We ran MACE-MPA-0 (machine-learned potential) on orthorhombic YPtAg in Cmcm and found that its lowest optical phonon at the zone centre (negative if imaginary) is 62.01 cm⁻¹. We ran PBEsol on tetragonal V3Mn2Fe in P4/mmm and found that its lowest optical phonon at the zone centre (negative if imaginary) is 129.0 cm⁻¹. We ran PET-OMat-S (machine-learned potential) on Ti2FeCoSb2 in I-42d and found that its lowest optical phonon at the zone centre (negative if imaginary) is 93.84 cm⁻¹. When rhombohedral InGaNAs in R3m is calculated with PBEsol, the lowest optical phonon at the zone centre (negative if imaginary) is 31.76 cm⁻¹. We ran PBEsol on CoPt2Cu2 in R3m and found that its lowest optical phonon at the zone centre (negative if imaginary) is 48.76 cm⁻¹. We ran PET-MAD-S 1.6+D3(BJ) (machine-learned potential) on monoclinic HfSn4SSe9 in Cm and found that its lowest optical phonon at the zone centre (negative if imaginary) is 31.00 cm⁻¹. When orthorhombic RbAgH2Br4 in I222 is calculated with PET-MAD-S 1.6+D3(BJ) (machine-learned potential), the lowest optical phonon at the zone centre (negative if imaginary) is 22.09 cm⁻¹. We ran PET-OMat-S (machine-learned potential) on tetragonal MgMnPd6 in I4mm and found that its lowest optical phonon at the zone centre (negative if imaginary) is 91.33 cm⁻¹. We ran PET-OMat-S (machine-learned potential) on monoclinic V5Mo2 in C2/m and found that its lowest optical phonon at the zone centre (negative if imaginary) is 172.8 cm⁻¹. We ran MACE-MPA-0+D3(BJ) (machine-learned potential) on monoclinic Hf2TiSnS8 in C2/m and found that its lowest optical phonon at the zone centre (negative if imaginary) is 40.10 cm⁻¹. When hexagonal Mg3RhPt2In3 in P-62m is calculated with PET-OMat-S (machine-learned potential), the lowest optical phonon at the zone centre (negative if imaginary) is 64.99 cm⁻¹. When tetragonal Pb3Sn2SeTe4 in I4/mmm is calculated with LDA, the lowest optical phonon at the zone centre (negative if imaginary) is -32.15 cm⁻¹. When tetragonal LaNiSiN in P4/nmm is calculated with SevenNet-l3i5 (machine-learned potential), the lowest optical phonon at the zone centre (negative if imaginary) is 70.82 cm⁻¹. We ran MACE-MPA-0 (machine-learned potential) on rhombohedral BaThSb2 in R-3m and found that its lowest optical phonon at the zone centre (negative if imaginary) is 69.14 cm⁻¹. When tetragonal SnHg3S4 in I-42m is calculated with PBEsol, the lowest optical phonon at the zone centre (negative if imaginary) is 21.25 cm⁻¹. When tetragonal MnFe4Ni5 in P4/m is calculated with PBEsol, the lowest optical phonon at the zone centre (negative if imaginary) is 179.9 cm⁻¹.